amorphous 3:2:1 indium-gallium-zinc oxide, O atom (neighbours In at 2.02 Å (which has 4 O), In at 2.07 Å (5 O), In at 2.19 Å (5 O); 2.58 Å from the defect) at an O vacancy (charge +2; the missing O was bonded to 4 In; nearest metals In at 2.3 Å, In at 2.5 Å, In at 2.6 Å, In at 2.9 Å and In at 3.2 Å); r2SCAN with half a core hole (remark: such values missed their lab check; a learned potential made the glass); O K-edge XAS onset shift vs. the same atom in the defect-free structure -0.54 eV; ΔE_centroid (O K-edge XAS, relative to the same atom without the defect) -0.18 eV
gallium zinc oxide (amorphous, 1 Ga per 2 Zn), O atom (of those within 4 Å) whose 1s level changes most at an O vacancy (charge +2); LAK with a full core hole on r2SCAN geometries (remark: such values missed their lab check; a learned potential made the glass; most sites include a lasting rearrangement of the glass); maximum signed shift among 31 sites of the O K-edge NEXAFS onset from that of the same atom in the defect-free cell 0.88 eV; SD (1σ) of the shift in O K-edge XANES onset energy over 31 sites 0.47 eV; ΔE_onset at the O K absorption edge (same atom, with defect minus without), mean over the 5 sites with 2 Ga + 1 Zn coordination 0.06 eV; ΔE_onset at the O K absorption edge (same atom, with defect minus without), mean over the 4 sites with 2 Ga + 2 Zn coordination 0.04 eV; ΔE_onset at the O K absorption edge (same atom, with defect minus without), mean over the 6 sites with 1 Ga + 2 Zn coordination -0.54 eV; ΔE_onset at the O K absorption edge (same atom, with defect minus without), mean over the 10 sites with 1 Ga + 3 Zn coordination -0.05 eV
gallium zinc oxide (amorphous, 2 Ga per 1 Zn), O atom (neighbours Ga at 1.85 Å (which has 4 O), Ga at 1.86 Å (4 O), Ga at 1.93 Å (3 O); 3.13 Å from the defect) at an O vacancy (charge 0; the missing O was bonded to 3 Ga; nearest metals Ga at 1.4 Å, Ga at 1.6 Å, Ga at 2.3 Å, Ga at 3.4 Å and Zn at 3.4 Å); LAK with a full core hole on r2SCAN geometries (remark: such values missed their lab check; a learned potential made the glass); O K-edge XAS onset shift vs. the same atom in the defect-free structure -0.35 eV; ΔE_centroid (O K-edge XAS, relative to the same atom without the defect) -0.08 eV
InGaZnO4 in a low-density amorphous state at 4.75 g/cm³, O atom (neighbours Ga at 1.88 Å (which has 4 O), In at 2.03 Å (5 O), In at 2.11 Å (3 O); 3.15 Å from the defect) at an O vacancy (charge 0; the missing O was bonded to 1 In and 2 Ga; nearest metals In at 1.6 Å, Ga at 1.6 Å, Ga at 2.5 Å, Ga at 3.3 Å and Ga at 3.6 Å); r2SCAN with a full core hole (remark: such values missed their lab check; a learned potential made the glass; includes a lasting rearrangement of the glass); O K-edge XAS onset shift vs. the same atom in the defect-free structure -0.47 eV; ΔE_centroid (O K-edge XAS, relative to the same atom without the defect) -0.11 eV
indium gallium oxide (amorphous, 1 In per 2 Ga), O atom (of a hydroxyl; neighbours In at 2.22 Å (which has 6 O), In at 2.24 Å (7 O), In at 2.35 Å (6 O); H at 0.984 Å; 0.98 Å from the defect) at interstitial H (charge +1; as a hydroxyl; nearest metals Ga at 2.4 Å, In at 2.6 Å, In at 2.7 Å, In at 2.9 Å and Ga at 3.1 Å); r2SCAN with half a core hole (remark: such values missed their lab check; a learned potential made the glass); O K-edge XAS onset shift vs. the same atom in the defect-free structure 1.68 eV; ΔE_centroid (O K-edge XAS, relative to the same atom without the defect) 1.37 eV
amorphous In-Zn oxide (In:Zn = 1:3), O atom (neighbours Zn at 1.87 Å (which has 3 O), Zn at 2.02 Å (4 O), Zn at 2.08 Å (4 O), In at 2.26 Å (5 O); 1.49 Å from the defect) at an O vacancy (charge +2; the missing O was bonded to 1 In and 3 Zn; nearest metals Zn at 2.1 Å, Zn at 2.1 Å, In at 2.5 Å, Zn at 2.8 Å and In at 3.3 Å); r2SCAN with half a core hole (remark: such values missed their lab check; a learned potential made the glass); O K-edge XAS onset shift vs. the same atom in the defect-free structure 0.40 eV; ΔE_centroid (O K-edge XAS, relative to the same atom without the defect) 0.14 eV
amorphous In-Ga-Zn oxide (In:Ga:Zn = 2:1:3), O atom (of a hydroxyl; neighbours Zn at 1.89 Å (which has 4 O), Zn at 2.04 Å (5 O), In at 2.30 Å (6 O); H at 0.970 Å; 0.97 Å from the defect) at interstitial H (charge +1; as a hydroxyl; nearest metals Zn at 2.3 Å, Zn at 2.4 Å, Ga at 2.5 Å, In at 2.9 Å and In at 2.9 Å); r2SCAN with a full core hole (remark: such values missed their lab check; a learned potential made the glass); O K-edge XAS onset shift vs. the same atom in the defect-free structure 1.85 eV; ΔE_centroid (O K-edge XAS, relative to the same atom without the defect) 1.03 eV
gallium zinc oxide (amorphous, 1 Ga per 1 Zn), O atom (of a hydroxyl; neighbours Ga at 1.86 Å (which has 4 O), Zn at 2.02 Å (4 O); H at 0.986 Å; 0.99 Å from the defect) at interstitial H (charge +1; as a hydroxyl; nearest metals Ga at 2.3 Å, Ga at 2.3 Å, Zn at 2.4 Å, Ga at 2.7 Å and Zn at 3.0 Å); r2SCAN with a full core hole (remark: such values missed their lab check; a learned potential made the glass; includes a lasting rearrangement of the glass); O K-edge XAS onset shift vs. the same atom in the defect-free structure 1.12 eV; ΔE_centroid (O K-edge XAS, relative to the same atom without the defect) 0.84 eV
indium zinc oxide (amorphous, 5 In per 1 Zn), O atom (neighbours In at 2.11 Å (which has 5 O), In at 2.12 Å (6 O), In at 2.13 Å (4 O); 2.41 Å from the defect) at an O vacancy (charge +2; the missing O was bonded to 4 In; nearest metals In at 2.4 Å, In at 2.4 Å, In at 2.6 Å, In at 2.7 Å and In at 3.6 Å); r2SCAN with half a core hole (remark: such values missed their lab check; a learned potential made the glass); O K-edge XAS onset shift vs. the same atom in the defect-free structure -0.54 eV; ΔE_centroid (O K-edge XAS, relative to the same atom without the defect) -0.46 eV
indium zinc oxide (amorphous, 2 In per 1 Zn), O atom (neighbours Zn at 2.06 Å (which has 4 O), In at 2.17 Å (5 O), In at 2.18 Å (6 O), In at 2.18 Å (5 O); 3.25 Å from the defect) at an O vacancy (charge 0; the missing O was bonded to 3 In and 1 Zn; nearest metals In at 1.6 Å, Zn at 1.8 Å, In at 2.0 Å, In at 2.9 Å and In at 3.7 Å); r2SCAN with half a core hole (remark: such values missed their lab check; a learned potential made the glass; includes a lasting rearrangement of the glass); O K-edge XAS onset shift vs. the same atom in the defect-free structure -0.48 eV; ΔE_centroid (O K-edge XAS, relative to the same atom without the defect) -0.20 eV